{"compound": "Ga5RhZr3", "space_group": "P-62m, no. 189", "method": "OFR2", "DOS within ~0.2 eV of EF [states/eV per atom]": 0.381}
{"compound": "Ni3Rh2", "space_group": "Immm, no. 71", "method": "optB88-vdW", "DOS within ~0.2 eV of EF [states/eV per atom]": 1.966, "electron spin polarization in an energy window around EF [%]": -6.61, "largest atomic spin magnetic moment [μB]": 0.495}
{"compound": "MnAu4", "space_group": "I4/m", "method": "AM05", "DOS within ~0.2 eV of EF [states/eV per atom]": 0.326, "electron spin polarization in an energy window around EF [%]": -8.09, "largest atomic spin magnetic moment [μB]": 3.922, "experiment": "ordered moment 4.15 μB (for Mn)"}
{"compound": "CoCd4", "space_group": "I4/m, no. 87", "system": "+2.25% biaxial strain in the (001) plane, other dimensions held", "method": "HSEsol", "DOS within ~0.2 eV of EF [states/eV per atom]": 0.260, "strain energy [meV atom⁻¹]": 7.575, "average in-plane normal stress (+ tensile, − compressive) [GPa]": 2.672}
{"compound": "RuBaAs", "space_group": "P4/nmm, no. 129", "method": "DFT-LDA", "DOS within ~0.2 eV of EF [states/eV per atom]": 0.828}
{"compound": "Pt2W", "space_group": "I4/mmm, no. 139", "system": "on the lattice of TaPt2", "method": "HISS+SOC", "DOS within ~0.2 eV of EF [states/eV per atom]": 0.280, "⟨vF⟩ [10⁵ m/s]": 3.193}
{"compound": "ScTiRuFe", "space_group": "F-43m", "method": "DFT-LDA", "DOS within ~0.2 eV of EF [states/eV per atom]": 0.982, "⟨vF⟩ [10⁵ m/s]": 3.441, "largest atomic spin magnetic moment [μB]": 0.001}
{"compound": "Sn5C3Si2", "space_group": "Cm, no. 8", "method": "r2SCAN+SOC", "DOS within ~0.2 eV of EF [states/eV per atom]": 0.103}
{"compound": "ZnPdV4", "space_group": "P4/mmm, no. 123", "method": "rSCAN", "DOS within ~0.2 eV of EF [states/eV per atom]": 0.992}
{"compound": "GaCu2Mn", "space_group": "P4/mmm, no. 123", "method": "HSE06 hybrid DFT", "remark": "not the ground state; doubtful: it relaxed to a cell whose proportions differ from the given one's by over 8%", "DOS within ~0.2 eV of EF [states/eV per atom]": 0.312, "electron spin polarization in an energy window around EF [%]": -29.52, "largest atomic spin magnetic moment [μB]": 4.316}
{"compound": "Sn2HfSe5Te", "space_group": "Cm, no. 8", "method": "rVV10", "DOS within ~0.2 eV of EF [states/eV per atom]": 0.304, "Voigt–Reuss–Hill shear modulus [GPa]": 12.43, "aggregate Young's modulus Y (VRH) [GPa]": 32.89, "νH": 0.323}
{"compound": "PdSiTe", "space_group": "F-43m, no. 216", "method": "r2SCAN-L", "DOS within ~0.2 eV of EF [states/eV per atom]": 0.198, "⟨vF⟩ [10⁵ m/s]": 4.615}